Compound & Space group & Method & Result & lab value \\
\hline
Nb$_2$W$_3$ & I4/mmm, no. 139 & PBEsol & D$_{calc}$ 15.02 g/cc; nearest-neighbor distance averaged over all atoms 2.753 Å; cell length a 3.185 Å; lattice parameter c 16.07 Å; ⟨d⟩ from the Nb site to its 8 NNs 2.790 Å & - \\
Al$_2$Ti & Immm, no. 71 & r²SCAN & D$_{calc}$ 3.501 g/cc; nearest-neighbor distance averaged over all atoms 2.758 Å; cell length a 2.807 Å; unit-cell parameter b 3.716 Å; lattice parameter c 9.263 Å; ⟨d⟩ from the Ti site to its 12 NNs 2.856 Å & Al2Ti (I41/amd): density 3.512 g/cm³ (X-ray density) \\